DFT results

When Sc₃AsSe₂ [C2/m, no. 12] is calculated with DFT (PBEsol), the formation energy is -1.6 eV per atom.
We ran DFT (PBEsol) on La₄PSe₂S [I4/mmm, no. 139] and found that its formation energy is -2.0 eV per atom.